Calculated properties

Q: What does DFT (r2SCAN) give for Sr2CuGe2 (space group C2/m)?
A: The bulk modulus is 48 GPa.

Q: What does r²SCAN+rVV10 give for orthorhombic Ba2SSe (space group Pmmn)?
A: The bulk modulus is 44 GPa.